Compound	Symmetry	Case	Functional	Calculated bandgap [eV]
strontium aluminum niobate (Sr$_2$AlNbO$_6$)	No. 87	under uniaxial strain of +1.2% in the [110] direction	DSH+SOC	5.74
Ba$_2$Ga$_3$Si	No. 38	-	HSE06	0.00
Hf2S	P63/mmc	+1.2% uniaxial strain along [11-20]	HSE06	0.00
AuIn$_4$AlSe$_8$	No. 111	-	DD-r²SCANH	1.27